Calculated properties

compound; case; functional; remark; result
inward diffusion of C at the Ni/Si-terminated NiSi(010) surface; axes b < a < c, 1.7 C atoms/nm², from its most stable site on the surface to that up to 2.15 Å deep; RPBE on rescaled rev-vdW-DF2 geometries; "not checked against measurements; the saddle leads to a state with a displaced host atom"; overall barrier (without zero-point energy) 1.38 eV
α-cristobalite SiO2(101) at a single-silanol coverage of 4.9 groups/nm²; "etch step (*O)3SiF + HF(g) + H2O(g) → (*O)2SiF2 + *OH + H2O(g) (HF breaking the Si-O back bond, with H2O as the proton's relay; biaxially strained by +2%), 1.70 nm² cell"; rev-vdW-DF2//r2SCAN+rVV10; "r2SCAN+rVV10 missed its lab check on barriers; a better way to the gas may need less; a higher saddle may lie on the way; a lower path may exist"; overall barrier (largest rise from any state to a later one, desorption included) 1.27 eV
H-terminated 4H-SiC(0001) (one H per surface Si atom); etch step (*C)3Si• + ClF3(g) → (*C)3SiF + ClF2(g) (the dangling bond taking F from ClF3), 0.98 nm² cell; rev-vdW-DF2//r2SCAN+rVV10; "r2SCAN+rVV10 missed its lab check on barriers; a state is metallic, and so sensitive to the k-mesh; a structure isn't fully relaxed; no saddle was found; on the hexagonally stacked one of this polytype's two terraces; semilocal DFT tends to lower or remove radicals' barriers"; overall barrier (largest rise from any state to a later one, desorption included) 0.41 eV
near-surface O diffusion into the Al-terminated NiAl(100) slab; 1.5 O atoms/nm², from its most stable site up to 2.15 Å deep to that 2.15 to 4.3 Å deep; rev-vdW-DF2; not checked against measurements; "overall barrier (without zero-point energy) 0.60 eV; zero-point correction to the barrier -0.01 eV; rate prefactor (300 °C) 6.4e+12 s⁻¹"